[WC] ReVS2Se2 [P3m1], pressurized to 1.5 GPa: electronic DOS in a window of about ±0.2 eV centered on the Fermi energy = 0.813 states/eV per atom
[GGA-PBEsol] TaNbAsP [Pmm2], uniaxial [010] strain of +1.6%, laterally clamped: electronic DOS in a window of about ±0.2 eV centered on the Fermi energy = 0.152 states/eV per atom, strain energy Es = 3.934 meV/atom, uniaxial tensile stress (negative in compression) = 5.012 GPa
[GGA-PBE] Mo6PtAl [Pm-3] (remark: doubtful): electronic DOS in a window of about ±0.2 eV centered on the Fermi energy = 0.605 states/eV per atom
[GGA-PBEsol] B2 NiAl [Pm-3m], at 1.5 GPa: electronic DOS in a window of about ±0.2 eV centered on the Fermi energy = 0.409 states/eV per atom, avg. Fermi velocity vF = 7.067 10⁵ m/s
[MS2] Pt2GeSi [P2_1/m], +3% equibiaxial strain in (010): electronic DOS in a window of about ±0.2 eV centered on the Fermi energy = 0.272 states/eV per atom
[optB86b-vdW] IrRhCo2 [Cm], +1% uniaxial strain along [010]: electronic DOS in a window of about ±0.2 eV centered on the Fermi energy = 1.452 states/eV per atom, avg. Fermi velocity vF = 3.087 10⁵ m/s, spin polarization P close to the Fermi level = -6.50 %, largest atomic spin magnetic moment = 1.110 Bohr magnetons
[DFT-LDA] Pt3NiAl4 [R3], +0.5% equibiaxial strain in (0001): electronic DOS in a window of about ±0.2 eV centered on the Fermi energy = 0.188 states/eV per atom, strain energy Es = 0.715 meV/atom, mean in-plane stress σ∥ (positive = tensile) = 1.647 GPa
[LAK] Co3Sn3Si [Cm], +2% equibiaxial strain in (001): electronic DOS in a window of about ±0.2 eV centered on the Fermi energy = 0.537 states/eV per atom
[GGA-PBEsol] Li3TlTe3 [Pm-3m], +1% equibiaxial strain in (111): electronic DOS in a window of about ±0.2 eV centered on the Fermi energy = 0.447 states/eV per atom
[GGA-PBEsol] Ru3Ir5 [Amm2], +2.4% equibiaxial strain in (001) (remark: doubtful: the k-mesh, or the interpolation on it, may be too coarse): electronic DOS in a window of about ±0.2 eV centered on the Fermi energy = 1.018 states/eV per atom
[GGA-PBE] Mn6AlGaC2 [Fm-3m], +0.8% uniaxial strain along [111] (remark: doubtful): electronic DOS in a window of about ±0.2 eV centered on the Fermi energy = 0.724 states/eV per atom
[GFN1-xTB (tight binding)] NbSSe, sheet, +1.5% biaxial strain in its plane: electronic DOS in a window of about ±0.2 eV centered on the Fermi energy = 1.562 states/eV per atom, strain energy Es = 3.267 meV/atom, mean in-plane 2D stress (positive = tensile) = 1.025 N/m
[vdW-DF-cx] IrAl3 [R-3m], -2.4% uniaxial strain along [1-100]: electronic DOS in a window of about ±0.2 eV centered on the Fermi energy = 0.391 states/eV per atom, strain energy Es = 5.206 meV/atom, uniaxial tensile stress (negative in compression) = -4.617 GPa
[GGA-PBE] Nb3WS4Se4, 2D form: electronic DOS in a window of about ±0.2 eV centered on the Fermi energy = 0.598 states/eV per atom
[AM05] Ti2CN [P4/mmm]: electronic DOS in a window of about ±0.2 eV centered on the Fermi energy = 0.303 states/eV per atom, avg. Fermi velocity vF = 6.190 10⁵ m/s
[DFT-LDA] MgBi [P-6m2], +2% biaxial strain in the (0001) plane, other dimensions held: electronic DOS in a window of about ±0.2 eV centered on the Fermi energy = 0.518 states/eV per atom, avg. Fermi velocity vF = 9.970 10⁵ m/s, strain energy Es = 5.860 meV/atom, mean in-plane stress σ∥ (positive = tensile) = 1.483 GPa